{"compound": "Mg5RhPd5Bi", "space_group": "#129", "method": "DFT (r2SCAN)", "formation energy [eV atom⁻¹]": -0.57}
{"compound": "2H-MoSe2", "space_group": "P63/mmc", "experiment": "formation enthalpy = -0.8098 eV/atom (298 K, fluorine combustion calorimetry)", "method": "DFT (r2SCAN)", "formation energy [eV atom⁻¹]": -0.75}
{"compound": "Fe3AlN4", "space_group": "#115", "method": "DFT (r2SCAN)", "formation energy [eV atom⁻¹]": -0.49}
{"compound": "ReIr", "space_group": "#51", "method": "DFT (r2SCAN)", "formation energy [eV atom⁻¹]": -0.32}
{"compound": "Sc2Sb", "space_group": "#129", "method": "DFT (r2SCAN)", "formation energy [eV atom⁻¹]": -0.89}
{"compound": "Ti7Pt8InSi8", "space_group": "#216", "method": "DFT (r2SCAN)", "formation energy [eV atom⁻¹]": -0.94}
{"compound": "Ba24Mo7PoO48", "space_group": "P-1", "method": "r2SCANh", "formation energy [eV atom⁻¹]": -2.71}
{"compound": "K16CoMo7O32", "space_group": "#6", "method": "r2SCAN+U", "formation energy [eV atom⁻¹]": -2.06}